DFT results

transition-state theory on optB88-vdW//r²SCAN+rVV10 (no better than guessing on published processes) gives the initial uptake of dicarbonyl(methylcyclopentadienyl)(nitrosyl)molybdenum with no inhibitor on clean C54-type TiSi2(001) in comparison with amorphous SiO2 at a surface OH concentration of 4.1 per nm² (10 Pa precursor partial pressure) (remark: r2SCAN+rVV10 missed its lab check on sticking probabilities; first steps on ideal surfaces, not a film's selectivity; one patch of a glass that a learned potential made; the limits are for a further step that takes 1 s or no time; the slab has a lower form; this approach missed its lab check on selectivity; uptake on TiSi2(001) may be too high) a lower bound on log10 of the TiSi2(001):SiO2 uptake-rate ratio at 150 °C of 0.0 and an upper limit of log10 of the uptake rate on TiSi2(001) over that on SiO2 at 150 °C of 11.1.